Computed values

Ni at the Mo/TaN coincidence phase boundary, (110) plane of Mo against the Ta-terminated (0001) plane of WC-type TaN, areal solute density 1/1.05 nm⁻², commensurate 15:14 surface cells, θ = 0.4°, ε(TaN) = 1.4%, -0.7%
functional: DFT-r2SCAN
remark: not checked against measurements; an idealized interface, with no sites tried inside the TaN; the host has moments that may be an artifact
solute free-surface segregation energy, Mo fracture surface vs bulk Mo substitutional site (negative if favourable): -0.85 eV

Li solute atom at the [1-10]-axis Σ3 symmetric tilt CSL boundary on the (111) plane of bcc Mo, 1 solute atom per 0.69 nm²
functional: DFT-r2SCAN
remark: not checked against measurements
energy change on moving the solute from a substitutional site in bulk Mo to its most stable site on either fracture surface: -2.13 eV

Fe atom at the Mo/Ta coincidence interface with Mo(110) ∥ bcc Ta(110), one solute atom per 0.63 nm², with Ta strained 1.1% and 1.1% to fit a 9:8 surface-cell match at 19.5° rotation
functional: DFT-r2SCAN
remark: not checked against measurements; an idealized interface, with no sites tried inside the Ta; an atom of the conductor has entered the other material
solute free-surface segregation energy, Mo fracture surface vs bulk Mo substitutional site (negative if favourable): -0.98 eV

argon at the coincidence-lattice interface between the (110) face of Mo and the (001) face of TiN, areal solute density 1/0.84 nm⁻², commensurate 12:10 surface cells, θ = 26.2°, ε(TiN) = -1.9%, -4.1%
functional: DFT-r2SCAN
remark: not checked against measurements; an idealized interface, with no sites tried inside the TiN; the fracture surfaces are metastable
solute segregation energy to the free TiN fracture surface relative to a substitutional site in bulk Mo (negative if bound): -8.58 eV